DFT results

Crystal; Space group; System; Theory; Remark; Isotropic ²⁹Si hyperfine parameter A_iso [MHz]; Anisotropic ²⁹Si hyperfine constant b (A∥ = a + 2b) [MHz]
4H-carborundum; P63mc; P-on-Si substitution paired with a Cl-on-C substitution, 4H polytype, charge -1, spin 1/2, on the hexagonal site of C and the quasi-cubic site of Si, about C1 symmetry, nucleus: Si with 4 C at 1.88 to 1.90 Å, 2.67 Å from the atom with the most spin; HSE06; the isotropic part lacks core polarization; -2.78; -1.93
diamond cubic Si; Fd-3m; Pt on Si's site next to Se on Si's site, charge 0, spin 1, about C3v symmetry, nucleus: Si with 4 Si at 2.36 Å, 7.7 Å from the atom with the most spin, mean of 6 alike; PBEsol on HSE06 geometries; "the ground state is unsure; a mean over unlike nuclei or directions; not a gapped ground state in this method; sensitive to the k-mesh; rough, as it's sensitive to the k-mesh; the isotropic part lacks core polarization"; -1.13; -0.48